DFT results

| crystal | symmetry | functional | result |
|---|---|---|---|
| Sn3GaBa | I4mm | r²SCAN | mean atoms-in-molecules (AIM) charge on Ba 1.29 e; mean atoms-in-molecules (AIM) charge on Ga -0.19 e; mean atoms-in-molecules (AIM) charge on Sn -0.37 e |
| Ba3Se2O6Br2 | C2/c | r²SCAN | mean atoms-in-molecules (AIM) charge on Ba 1.64 e; mean atoms-in-molecules (AIM) charge on Se 2.01 e; mean atoms-in-molecules (AIM) charge on Br -0.79 e; mean atoms-in-molecules (AIM) charge on O -1.23 e |